Calculated properties

Compound & Symmetry & System & observed & Functional & Remark & Result \\
\hline
an O vacancy with added N near the interface of amorphous HfO2 on monolayer WSe2 & - & 2.0 Å into the amorphous HfO2 from interface 1 & - & r2SCAN+rVV10 & one site in one model; one charge is only metastable; includes a wider rearrangement of the stack; the same calculation in HSE06 missed its lab check & transition level above valence band of monolayer WSe2 (+1/-1) -0.13 eV \\
the gas-phase dissociative ionization e⁻ + V(SiH3)3 → V(SiH3)2⁺ (rearranged) + SiH3 + 2 e⁻ & - & - & - & PBE0-D3(BJ)//ωB97X-D3(BJ) & not checked against measurements & thermochemical threshold energy at 0 K 7.32 eV \\
diamond cubic silicon & Fd-3m & substitutional Co dopant, lowest-energy configuration for each charge state & Si (Fd-3m): defect level below the conduction band = 0.53 eV (for Co, acceptor, Co2- level) & DD-r2SCAN & - & transition level above valence band (-1/-2) 0.97 eV; pressure coefficient of the transition level's height above the valence band (-1/-2) 10 meV/GPa; pressure coefficient of the transition level's depth below the conduction band (-1/-2) -27 meV/GPa \\
Al (aluminum) & Fm-3m & defect pair of interstitial nitrogen and off-center fluorine substituting for aluminum, 108-atom host supercell, solutes separated by 2.72 Å, no host atom adjacent to both, 3 aluminum atoms around F and 3 around N & - & r2SCAN & - & change in the relaxation volume on pairing -1.6 Å³; largest displacement of a host atom 0.17 Å; Bader charge of F -1.04 e; shortest F-Al distance 1.93 Å; displacement of F off the lattice site 1.60 Å; Bader charge of N -2.24 e \\
α-cristobalite SiO2(101) surface with a single-silanol density of 4.9 nm⁻² & - & reaction O-Ta(NMe2)4* + H2O → O-Ta(NMe2)3(OH)* + HNMe2 (co-reactant's ligand exchange; following O-H* + Ta(NMe2)5 → O-Ta(NMe2)4* + HNMe2; the grafted Ta is bonded to one O of the surface), lateral cell area of 1.63 nm² & - & r2SCAN+rVV10 & this method missed its lab check on barriers & activation barrier (from the adsorbed state) 0.30 eV; transition-state energy (relative to the separated reactants) -0.40 eV; reverse barrier (from the adsorbed products) 1.05 eV; overall barrier (largest rise from any state to a later one, desorption included) 1.02 eV \\
electron-impact fragmentation of In(OH)2 gas into the positive ion In(OH)⁺ and the negative ion OH⁻ & - & - & - & r2SCAN-D4//ωB97X-D3(BJ) & not checked against measurements & thermochemical threshold energy at 0 K 9.21 eV \\
clean (10-10) surface of AlN & - & C atom (in C2H3O2; bonded to 3 H and C) of reacted acetic acid (split into C2H3O2 (on Al) and H (on N)), surface coverage 1.08 nm⁻² & - & r2SCAN ΔSCF on r2SCAN+rVV10 geometries & its lab check passed, but had no case like this; other products may be lower & core-level C 1s binding energy (from the vacuum level of the adsorbate-free surface, calibrated to one measured line) 290.89 eV \\
first intermediate in the aqueous cleavage of the Si-O bond of SiF3-OSi(OH)3 (a cluster model of SiO2) by OH⁻ with N(CH3)4⁺ & - & 3 further explicit waters, etchant at 1 mol/L, its parts already together, associative path; at this point: adduct & - & ωB97M-V/SMD//B3LYP-D4 & - & Si-O Wiberg bond order (bond to the leaving group) 0.68; intrinsic atomic orbital charge on the central Si 1.99 e; intrinsic atomic orbital charge on the leaving O -1.03 e \\
Al(N(CH3)2)F2* decomposition to Al(N(CH3)2)F* + F* over the Al/Ir-terminated (110) surface of IrAl & - & - & - & RPBE//rev-vdW-DF2 & - & activation barrier from the adsorbed reactant 0.81 eV; energy of the transition state relative to the gas-phase reactant -0.66 eV \\
bare Mo(110) & - & reaction [C2H5S]* + Mo(CO)6 → [C2H5S]Mo(CO)5* + CO at a full inhibitor layer of ethanethiol (bound by EtSH → C2H5S* + ½ H2; 5.9 per nm²), less one molecule per cell,, 1.54 nm² cell, gas at 10 Pa & - & transition-state theory on optB88-vdW//r2SCAN+rVV10 & not checked against measurements; from a constrained structure, not a true saddle; the separated products may be too high; with estimated vibrations & log10 of the net rate per site in s⁻¹, ignoring competing reactions (150 °C) -12.1; log10 of the net rate per site in s⁻¹, ignoring competing reactions (250 °C) -10.3; log10 of the net rate per site in s⁻¹, ignoring competing reactions (350 °C) -8.9 \\
gaseous MoI4 & - & 10 Pa in N2 carrier gas at 100 Pa & - & unimolecular rate theory on ωB97M-V//PBE0-D3(BJ) & this method missed its lab check on main-group rates; unsure, as CCSD(T) disagrees & log10 of an upper bound on the total one-step unimolecular decomposition rate in s⁻¹ (100 °C) -10.8; log10 of an upper bound on the total one-step unimolecular decomposition rate in s⁻¹ (200 °C) -5.8; log10 of an upper bound on the total one-step unimolecular decomposition rate in s⁻¹ (300 °C) -2.7; log10 of an upper bound on the total one-step unimolecular decomposition rate in s⁻¹ (400 °C) -0.6; temperature at which an upper bound on the total one-step unimolecular decomposition rate reaches 0.01 s⁻¹ 330 °C \\
hydroxylated monoclinic HfO2(-111), with 2.3 terminal OH, 2.3 bridging OH and 2.3 H2O per nm² & - & etch step *Hf + *OH + HI(g) → *Hf-I + H2O(g) (HI turning OH into H2O), 1.31 nm² cell & - & ωB97M-V//r2SCAN+rVV10 & not checked against measurements & reaction energy (from the separated reactants to the separated products) -0.57 eV; reaction energy (from the separated reactants to the adsorbed products, before desorption) -1.70 eV; desorption energy of the gaseous product 1.12 eV \\
bare Ru(0001) & - & reaction Ru(tmm)(CO)3 → C7H5O3Ru* + H* (by C-H scission; Ru(tmm)(CO)3 = tricarbonyl(trimethylenemethane)ruthenium) at a full inhibitor layer of HCOOH (bound by HCOOH → CHO2* + ½ H2; 7.6 per nm²), less one molecule per cell,, 1.57 nm² cell & - & optB88-vdW//r2SCAN+rVV10 & not checked against measurements; the inhibitors move aside, over an unknown barrier & reaction energy (from the separated reactants to the adsorbed products) 0.96 eV \\
Cl/Ge(001)-(2×1) & - & neutral Sn atom on Ge's site, lateral cell area of 1.28 nm² & - & r2SCAN+rVV10 & - & mean length of the Sn atom's bonds to the host (in the top atomic layer) 2.64 Å; mean length of the Sn atom's bonds to the host (in the second atomic layer) 2.61 Å; mean length of the Sn atom's bonds to the host (in the third atomic layer (between the dimer rows)) 2.60 Å; mean length of the Sn atom's bonds to the host (in the third atomic layer (under a dimer row)) 2.59 Å; mean length of the Sn atom's bonds to the host (in the fourth atomic layer (between the dimer rows)) 2.60 Å; mean length of the Sn atom's bonds to the host (in the fourth atomic layer (under a dimer row)) 2.57 Å \\
gaseous CF3CN & - & name: trifluoroacetonitrile & - & PBE0-D3(BJ)//ωB97X-D3(BJ) & - & vertical ionization energy 13.96 eV; adiabatic ionization energy 13.51 eV \\
amorphous indium-zinc oxide (1:1 In:Zn) & - & O atom (bonded to 1 In and 2 Zn; 2.63 Å from the defect) at an O vacancy holding one H (charge -1; as H on metal; the missing O was bonded to 2 In and 1 Zn; nearest metals In at 1.6 Å, In at 1.8 Å, Zn at 2.3 Å, In at 3.2 Å and In at 3.3 Å) & - & r2SCAN & such values missed their lab check; a learned potential made the glass; the structure isn't a minimum in HSE06; it may ionize in a larger cell; metals trap two of the electrons, and in HSE06 such forms are almost never as stable as charge +1 & quadrupole coupling C_Q of ¹⁷O 3.90 MHz; field-gradient asymmetry η 0.25 \\
adsorbed C2H2 on the Si-terminated (011) facet of IrSi (axes chosen so that b < a < c) & - & - & - & r2SCAN+rVV10//rev-vdW-DF2 & the same calculation in rev-vdW-DF2 missed its lab check & adsorption energy (negative if bound) -2.60 eV; formation energy (against CH4(g) and H2(g)) 2.31 eV \\
Sc-substituted wurtzite GaN (8.33% cation-site substitution) & - & no applied stress, one quasirandom Ga44Sc4N48 supercell, single-domain homogeneous reversal by way of the h-BN-type structure & - & r2SCAN+rVV10 & - & spontaneous polarization (half the charge switched along c) 130.4 μC/cm²; mean travel of the anions relative to the cations 1.262 Å; effective charge of an anion over its travel -2.98 e \\
anatase titanium dioxide & I4_1/amd & substitutional N on the O site paired with substitutional N on the O site, lowest-energy configuration for each charge state & - & HSE06 & not checked against measurements & change in formation energy at a hydrostatic volume change of -1.5% (charge +2, Fermi level at the valence band top) 224 meV; change in formation energy at -2% biaxial strain in the (001) plane (charge +2, Fermi level at the valence band top) 77 meV; change in formation energy at -1% strain under uniaxial stress along [100] in the most favourable orientation (charge +2, Fermi level at the valence band top) -60 meV \\
homogeneous gas-phase protolytic reaction between CuI and HCOOH producing Cu(HCOO) and HI & - & - & - & CCSD(T)//ωB97X-D3(BJ) & the same calculation in ωB97M-V missed its lab check on transition metals' reaction enthalpies & reaction enthalpy at 298 K 77.8 kJ/mol \\
amorphous InGaZnO4 & - & Zn atom (neighbours O at 1.92 and 2.00 Å; H at 1.62 and 1.67 Å; nearest metal Ga at 3.01 Å; 1.62 Å from the defect) at an O vacancy holding two H (charge +1; as two H on metals; the missing O was bonded to 1 Ga and 2 Zn; nearest metals Zn at 1.7 Å, Zn at 2.6 Å, Ga at 3.5 Å, Zn at 3.5 Å and Zn at 3.5 Å) & - & HSE06 on r2SCAN geometries & a learned potential made the glass; the isotropic part lacks core polarization; this form is never the stable one in HSE06 & isotropic ⁶⁷Zn hyperfine coupling -86.0 MHz; principal ⁶⁷Zn hyperfine value (smallest in size) -61.0 MHz; principal ⁶⁷Zn hyperfine value (middle in size) -93.0 MHz; principal ⁶⁷Zn hyperfine value (largest in size) -105 MHz \\
the gas-phase dissociative electron attachment e⁻ + IrMe2 → IrMe + CH3⁻ & - & - & - & PBE0-D3(BJ)//ωB97X-D3(BJ) & not checked against measurements & thermochemical threshold energy at 0 K 2.76 eV \\
single Mo atom on S-deficient freestanding monolayer 1T-TiS2, with a closest pair of S atoms removed from the top and bottom surfaces & - & - & - & r2SCAN+rVV10 & this method missed its lab check; the empty opening is metastable & energy relative to the free atom (at the transition state for passing through) -2.64 eV; energy relative to bulk Mo (at the transition state for passing through) 3.35 eV; energy relative to an adatom on the pristine sheet (at the transition state for passing through) 1.39 eV \\
polar orthorhombic HfO2 (space group 29) with a cation-site Ce fraction of 37.5% & - & fully relaxed Hf20Ce12O64 supercell, one special quasi-random structure & - & HSE06 & the polar phase is strongly distorted; linear only in small fields & mean static permittivity (at fixed strain) 32.1; static permittivity along the long axis a (at fixed strain) 23.8; static permittivity along b (at fixed strain) 30.0; static permittivity along the polar axis c (at fixed strain) 42.6 \\
a-InGaZnO (In:Ga:Zn = 4:2:3) & - & H atom (neighbours In at 1.80 Å (which has 5 O), In at 2.25 Å (5 O); nearest O at 2.46 and 2.77 Å) at an O vacancy holding two H (charge +2; as one H on metal and a hydroxyl; the missing O was bonded to 3 In; nearest metals In at 2.1 Å, In at 2.5 Å, Zn at 2.8 Å, In at 2.9 Å and Zn at 3.4 Å) & - & HSE06 on r2SCAN geometries & such values missed their lab check, which had only other elements; a learned potential made the glass & quadrupole coupling C_Q of ²H 0.055 MHz; field-gradient asymmetry η 0.11 \\
polar orthorhombic (Pca21) ZrO2 with La on 6.25% of the cation sites, Ga on 6.25% of the cation sites and compensating vacancies on 3.12% of the O sites & - & stress-free, one quasi-random Zr28La2Ga2O62 cell & - & HSE06 & not checked against measurements; the polar phase is strongly distorted & Hill bulk modulus 172 GPa; Hill shear modulus 67 GPa \\
reaction Ti(NH2)CpCl2* → Ti(NH2)CpCl* + Cl* on N/Ti-terminated TiN(100) & - & - & - & harmonic transition-state theory on RPBE//rev-vdW-DF2 & - & log10 of the forward rate constant in s⁻¹ (200 °C) 11.4; log10 of the forward rate constant in s⁻¹ (300 °C) 11.7; log10 of the forward rate constant in s⁻¹ (400 °C) 11.8; log10 of the backward rate constant in s⁻¹ (300 °C, per site at unit coverages) 6.6 \\
β-gallium(III) oxide & - & substitutional Pt on the Ga site, 6-fold O-coordinated Ga site, mean distance 2.00 Å, total magnetic moment 0 μB for q = +1 and 1 μB for q = 0 & - & r2SCAN & this method missed its lab check & transition level above valence band (+1/0) 2.73 eV; transition level below conduction band (+1/0) 0.29 eV \\
amorphous indium-zinc oxide (2:1 In:Zn) & - & O atom (bonded to 2 In and 1 Zn; 3.21 Å from the defect) at an O vacancy holding one H (charge +1; as H on metal; the missing O was bonded to 3 In and 1 Zn; nearest metals Zn at 1.8 Å, In at 2.1 Å, In at 2.3 Å, In at 2.6 Å and In at 3.4 Å) & - & r2SCAN & such values missed their lab check; a learned potential made the glass & quadrupole coupling C_Q of ¹⁷O 2.81 MHz; field-gradient asymmetry η 0.06 \\
elementary step CH2NH* → CH2* + NH* on RhAl(110) with mixed Al/Rh termination & - & - & - & harmonic transition-state theory on RPBE//rev-vdW-DF2 & - & log10 of the forward rate constant in s⁻¹ (200 °C) 2.9; log10 of the forward rate constant in s⁻¹ (300 °C) 4.8; log10 of the forward rate constant in s⁻¹ (400 °C) 6.1; log10 of the backward rate constant in s⁻¹ (300 °C, per site at unit coverages) 3.8; log10 of the reaction probability per collision from the gas (300 °C) -8.8 \\
O vacancy with added H near the amorphous HfO2/amorphous InGaZn4O7 interface & - & distance from interface 1 into the amorphous HfO2: 5.4 Å & - & HISS & one site in one model; one charge is only metastable; the passivant doesn't stay bonded at the defect; the defect moves or rebonds away from this site; the same calculation in HSE06 missed its lab check & transition level above valence band of amorphous InGaZn4O7 (+3/+1) 4.49 eV \\
SiCl3CH3 adsorbed on the (111) facet of CoSi2 with Si as the terminating layer & - & - & - & r2SCAN+rVV10//rev-vdW-DF2 & the same calculation in rev-vdW-DF2 missed its lab check & adsorption energy (negative if bound) -0.43 eV; formation energy (against CH4(g), SiH4(g), HCl(g) and H2(g)) -2.92 eV \\